DFT results

zirconium(IV) pyrophosphate (Pa-3, cubic) / r2SCAN shifted to the HSE06 gap / threshold energy for direct absorption of 10 per micrometer: 6.84 eV / optical absorption coefficient for vertical transitions at a wavelength of 589 nm: 0.00 per μm / maximum theoretical PV efficiency for a 0.5-micrometer-thick absorber (direct absorption only): 0.0 %
Ba3Zr2Se7 (I4/mmm) / r2SCAN+rVV10 / ΔE_hull: 55 meV/atom / atomisation energy per atom: 5.11 eV/atom / mass density: 5.27 g/cm3